Calculated properties

At the rigid-ion Morse (force field) level, ordered Sn0.25Ge0.5Si0.25O2 (Immm, orthorhombic) shows a volume of 9.7 Å³/atom.
According to PBEsol, ordered Na0.5Li0.5SbSe2 (Pmm2, orthorhombic) (+2% uniaxial deformation along [001]) has an energy relative to the unstrained cell of 0.861 meV/atom and a uniaxial stress, positive in tension of 0.631 GPa.
According to PBEsol, Sn2PbSSe2 (P-3m1, trigonal) (biaxial ε_∥ = -1.2%, (11-20) plane) has a volume of 25.5 Å³/atom.
According to HSE06@PBE, C (Fd-3m, cubic) (pressurized to 9 GPa) has a computed smallest direct gap of 6.987 eV. Measurements on C (diamond, Fd-3m) at ambient pressure find a smallest direct gap of 7.3 eV.
At the TPSS level, Zr3Si3N8 (R3, rhombohedral) (-4.5% equibiaxial strain in (0001), other strain components zero) shows an electron effective mass of 1.19 m_e.
At the B3LYP level, Al2BiScO6 (R3, rhombohedral) shows a computed smallest direct gap of 4.719 eV.
According to MACE-MPA-0 (machine-learned potential), Cr3Ge (Pm-3m) (-2.25% biaxial strain in the (111) plane) has a volume of 12.0 Å³/atom.
At the PBEsol level, a sheet of MoSeTe (remark: doubtful) shows an electron affinity of 4.15 eV.
According to PET-OMat-S (machine-learned potential), Cs3SbAsBr9 (P3m1, trigonal) has a formation energy of -1.30 eV/atom.
At the PBEsol level, ordered Hf0.5Zr0.25Ti0.25O2 (Amm2, orthorhombic) shows a formation energy of -3.36 eV/atom.
According to PBEsol, Pb6S5Se (C2/m, monoclinic) (biaxial ε_∥ = +1.5%, (100) plane) has a longest distance from S to its first shell of neighbours of 3.013 Å and a strain normal to the (100) plane of -1.129 %.
At the PBE0 level, wurtzite InSb (P6_3mc, hexagonal) shows a computed band gap of 0.62 eV. As measured, InSb (sphalerite, F-43m) has a band gap of 0.18 eV (at Γ).
At the PBE level, MgO shows a computed smallest direct gap of 4.490 eV. As measured, it has a band gap of 7.7 eV (direct, optical).
At the GFN1-xTB (tight binding) level, ordered Sn0.2Si0.3Ge0.5 (Imm2, orthorhombic) shows a lowest optical phonon at the zone centre (negative if imaginary) of 42.79 cm⁻¹.
At the LDA level, NiCoRu (I4mm, tetragonal) (remark: doubtful) shows a magnetic moment of 0.00 μB/atom.
According to PBE, ordered Hf0.5Zr0.5N (C2/m, monoclinic) (biaxial ε_∥ = +0.8%, (010) plane) has a density of states within about 0.2 eV of the Fermi level of 0.309 states/eV per atom.
According to PBE, InBSb2 (P-4m2, tetragonal) has an elastic constant C44 of 34.12 GPa, a Poisson's ratio (Hill average) of 0.297, a Vickers hardness (empirical estimate) of 3.902 GPa, a longitudinal speed of sound in a polycrystal of 3.933 km/s, a transverse speed of sound in a polycrystal of 2.113 km/s and an elastic Debye temperature of 235.7 K.
At the PBE level, NaLiGa2Se4 (C2221) (+1.5% uniaxial strain along [010], other dimensions held) shows a computed band gap of 1.97 eV.
At the LDA level, ordered Sn0.25Ge0.25Si0.5O2 (Pm, monoclinic) (+2.4% uniaxial deformation along [001]) shows a computed smallest direct gap of 2.295 eV.
According to PBE+U, VLiSiO4 (Cmcm, orthorhombic) has a magnetic moment of 0.00 μB/atom.
At the PBE level, GaPb (I-4m2, tetragonal) shows a volume of 26.7 Å³/atom.
At the PET-OMat-S (machine-learned potential) level, ordered Si0.375Ge0.625 (Cm, monoclinic) shows a volume of 22.4 Å³/atom.
According to HSEsol+SOC, KF (Fm-3m, cubic) has a computed smallest direct gap of 8.176 eV. Experiment gives it a band gap of 10.7 eV (rocksalt).
According to PBEsol, Ni6FeCo (Fm-3m, cubic) has a volume of 10.5 Å³/atom.
At the LDA level, ReVS4 (P-6m2, hexagonal) shows a density of states within about 0.2 eV of the Fermi level of 0.853 states/eV per atom.
According to rev-vdW-DF2, NbWP2Br2 (P-6m2, hexagonal) has a density of states within about 0.2 eV of the Fermi level of 0.723 states/eV per atom.
According to rev-vdW-DF2, W2V2Se3Te5 (P3m1) (spins alternating (0001) planes) has a magnetic moment of 0.00 μB/atom.
According to MACE-MPA-0 (machine-learned potential), NiCuAl2 (P4/mmm) (-2% biaxial strain in the (001) plane) (remark: without LO-TO splitting) has a highest zone-center phonon of 314 cm-1.
At the PBE+U level, ZrMn5La3O14 (P321, trigonal) shows a magnetic moment of 0.87 μB/atom.
At the MACE-MPA-0 (machine-learned potential) level, CoAgNi (P3m1) (-2.25% uniaxial strain along [0001]) shows a volume of 13.3 Å³/atom.
At the PBE level, Mo4InSe8 (F-43m) shows a largest spin moment on one atom of 0.000 μB.
At the LDA level, Hf5C2N3 (R-3m, rhombohedral) (biaxial ε_∥ = -3%, (0001) plane) shows a density of states within about 0.2 eV of the Fermi level of 0.226 states/eV per atom.